La3SnO2 (space group I4/mmm) by hybrid DFT (HSE06) -> DOS near E$_F$ (about ±0.4 eV) 0.310 states/eV per atom
BaIr (space group P63/mmc), Pt substituting for Ir (site 1 of 2), 1 in 16 by HSE12 (remark: doubtful: the cells may differ in a second way, such as a distortion that only some of them made, so their differences needn't come from the stated change) -> DOS near E$_F$ (about ±0.4 eV) 0.567 states/eV per atom